NaLi3PtO4 in Cm, Cm order with 58% unlike pairs by r²SCAN -> cell parameter a 10.06 Å, length of lattice vector b 3.766 Å, cell length c 6.970 Å, density 4.936 g/cm³, average nearest-neighbor distance ⟨dNN⟩ 1.959 Å
Lu₄Pd₅In in No. 123, lattice parameters set to Sc₄Pd₅In values by HSE -> D(E) averaged from about 0.2 eV below to about 0.2 eV above EF 0.462 states/eV per atom
CaTl2Bi2 in P63/mmc by HSE -> D(E) averaged from about 0.2 eV below to about 0.2 eV above EF 0.180 states/eV per atom, G_VRH 13.20 GPa, Hill Young's modulus EH 34.39 GPa, single-crystal elastic constant C11 48.95 GPa, single-crystal elastic constant C12 19.16 GPa, single-crystal elastic constant C13 19.87 GPa
Cd₂Hg₄Se₃S₃ in No. 1 by HSE -> calculated bandgap 0.65 eV
HfIr6Sn in Cmmm, Cmmm order by PET-MAD-S 1.6 (machine-learned potential) -> bulk modulus B0 254 GPa
ZrMnZn3Hg in R3m, +2.4% uniaxial strain along [0001], other dimensions held by AM05 -> calculated bandgap 0.00 eV
BaRuO4 in I41/amd by r²SCAN -> largest local spin magnetic moment μ_spin 1.081 μ_B, 50th-percentile optical transition energy 6.143 eV
NbWZr₂S₈ in No. 156, at a pressure of 1.5 GPa by GGA-PBEsol -> D(E) averaged from about 0.4 eV below to about 0.4 eV above EF 0.360 states/eV per atom
Ni₃AgSn₂Sb in No. 8, at a pressure of 8 GPa by WC -> D(E) averaged from about 0.2 eV below to about 0.2 eV above EF 0.442 states/eV per atom
Pd₈CuAuIn₆ in No. 139 by SOGGA -> D(E) averaged from about 0.4 eV below to about 0.4 eV above EF 0.362 states/eV per atom
Li₂CaPbCl₆ in No. 146 by PET-OMAD-S (machine-learned potential) (remark: without LO-TO splitting) -> highest optical phonon frequency at Γ 274 1/cm
Cu₂VTe₃Se in No. 8 by r2SCAN+D3(BJ) -> reflectance R at λ = 589 nm 35.46 %, refractive index n (λ = 589 nm) 3.017, extinction coefficient k at 589 nm 1.601, refractive index n (λ = 193 nm) 2.037, extinction coefficient k at 193 nm 1.395